First-principles data

bromide of Millon's base (Hg2NBr)
functional: r2SCAN+rVV10
mass density: 7.67 g/cm3
formation energy with respect to competing phases: 391 meV per atom
energy of cohesion: 1.81 eV/atom

InSe:Cd (N_Cd = 10^16.2 cm⁻³, T_growth = 650 °C, anion share = 0.9)
functional: VASP (PBEsol with hybrid band edges)
log10 of the hole concentration in cm⁻³: 0.9868
log10 of the number of compensating elementary charges per cm³: 17.63

RbBr2F in P-6m2
functional: an optimally tuned hybrid (PBE-based, with a spin-orbit correction)
computed lowest direct band gap minus fundamental band gap from the optimally tuned hybrid: 0.00 eV

Pd3PaSe4 in P42/mmc, (100) surface
functional: r2SCAN+rVV10
surface energy σ: 0.65 J m-2

CrB-type ThIr (010) surface
functional: DFT-r2SCAN
Ead (intact CH4, r2SCAN): -0.09 eV

trigonal YGaI in P-3m1
functional: r2SCAN+rVV10
average volume per atom: 28.6 Å³/atom

layered α-lithium aluminum oxide
functional: DFT-r2SCAN
mass density: 3.42 g/cm3
formation energy with respect to competing phases: -83 meV per atom
energy of cohesion: 5.68 eV/atom
experiment: density 3.4 g/cm³ (α, theoretical density)

trigonal CuCdI3 (01-12) surface in P-3m1
functional: optB86b-vdW
remark: perhaps lowered by a distortion
surface energy σ: 0.21 J m-2

Sr3SbBO3 in P63/mmc
functional: DFT-r2SCAN
mass density: 4.35 g/cm3
formation energy with respect to competing phases: -57 meV per atom
energy of cohesion: 5.42 eV/atom

CdSb2O4 in C2/m
functional: r2SCAN+D4
smallest principal value of the conduction-band effective mass tensor: 0.62 m₀
electron effective mass in the heaviest direction: 1.24 m₀
electron DOS mass: 1.45 m₀
CB to CB+1 separation ΔE at the CBM k-point: 0.90 eV
minimum energy separation to the next conduction band for states near the CBM: 0.26 eV
absolute CBM offset between spin channels: 0.00 eV

tetragonal CsTc2P2 in I4/mmm, NM calculation
functional: DFT-PBE
average volume per atom: 23.0 Å³/atom

SrAu2Ge2 in I4/mmm
functional: DFT-PBE
formation enthalpy: -0.50 eV/atom

triclinic BiCo3O6 in P1
functional: r2SCAN+U
average volume per atom: 11.1 Å³/atom

tetragonal Ca4Bi2Te in I-42d
functional: r2SCAN+rVV10
mass density: 5.38 g/cm3
formation energy with respect to competing phases: -16 meV per atom
energy of cohesion: 3.67 eV/atom

Si: the Si(001) surface with 1 Hf, 1 N and 1 H added, and 1 Si removed, structure 313e13
functional: our DFT code (PBEsol)
ΔE vs. initial structure: -1.42 eV

LiScO2 in I41/amd
functional: DFT-r2SCAN
ε∞ (r2SCAN): 3.94

trigonal BaPdTeO6 in P312
functional: r2SCAN+rVV10
average volume per atom: 15.1 Å³/atom

hexagonal Ba3AlN3 in P6_3/m
functional: DFT-r2SCAN
average volume per atom: 23.2 Å³/atom

Cu2O, doped with 10^18 cm⁻³ Li, grown at 600 °C with anion share 0.2 and 10^−1 bar of hydrogen, annealed at 400 °C
functional: our DFT code (r2SCAN)
remark: hydrogen from H2 or its compound with the anion, whichever gives it the lower chemical potential
thermal ionisation energy of the acceptor: 0.145 eV
log10 of the number of compensating elementary charges per cm³: 13.69

orthorhombic Os3IrB4 in Fmm2
functional: DFT-PBEsol
mass density: 16.27 g/cm3
DOS at the Fermi level: 0.26 per eV per atom

anti-CdCl2-type diyttrium carbide
functional: r2SCAN+rVV10
maximum local moment m_max: 0.02 μ_B
volume magnetization μ0M: 0.05 T
absolute DOS spin polarization at EF: 6 %

hexagonal CsCaP in P6_3/mmc
functional: r2SCAN+rVV10
formation enthalpy: -0.75 eV/atom

orthorhombic Na3AgO2 in Ibam
functional: DD-r2SCANH with spin-orbit coupling
computed band gap: 3.34 eV

tetragonal Ba4NTe2F in P4mm
functional: r2SCAN+rVV10
formation enthalpy: -2.05 eV/atom

rhombohedral Li3IrF6 in R3
functional: r2SCAN with spin-orbit coupling
VBM spin splitting (r2SCAN): 10 meV
Rashba parameter at the VBM (r2SCAN): 0.05 eV Å
conduction-band-edge spin splitting calculated with r²SCAN: 13 meV
valley splitting at the valence band maximum (r2SCAN): 0.000 meV

monoclinic Fe2SbTe3 in Pm
functional: DFT-r2SCAN
average volume per atom: 21.4 Å³/atom

HfO2: polar orthorhombic HfO2 with 1 C and 1 Zr added, and 1 Hf and 2 O removed, in charge state +2, structure b8cb2c
functional: our DFT code (PBEsol)
ΔE vs. initial structure: 0.42 eV

Li2WO4 in Fd-3m
functional: DFT-r2SCAN
formation enthalpy: -2.40 eV/atom
experiment: Li2WO4 (trigonal, R-3): formation enthalpy -1604 kJ/mol, or -2.375 eV/atom

rhombohedral RaUN2 in R-3m
functional: DFT-r2SCAN
remark: the magnetic order is undecided
net magnetization: 0.08 μB/atom

HF/TFA (230 °C, 1000 Pa)
functional: PySCF (B3LYP, small basis)
remark: the pressure is the additive's, beside 1,000 Pa of HF
additive-assisted fraction of the nitride etch rate: 0.66
oxide TS energy (with additive): 0.10 eV
log₁₀(nitride etch rate, nm/min): -1.95
log10 selectivity towards nitride: 2.41

DyNiC2 in Amm2, (111) surface
functional: RPBE
energy of nitrogen adsorption with the revised Perdew–Burke–Ernzerhof (RPBE) functional: -0.76 eV

cubic NpGe3 in Pm-3m
functional: DFT-r2SCAN
average volume per atom: 19.2 Å³/atom